According to PBEsol ΔSCF on r2SCAN+rVV10 geometries, a surface Hf atom (bonded to 6 O, and to F of the adsorbate; 1.2 Å below the adsorbate-free surface's top heavy atom) beside intact adsorbed SF6 on bare monoclinic HfO2(-111) (coverage 0.76 per nm²) (remark: its lab check passed, but had no case like this; less sure for a transition metal in a compound) has a binding energy offset of the hafnium 4f7/2 photoemission peak from the substrate's own peak of 0.28 eV.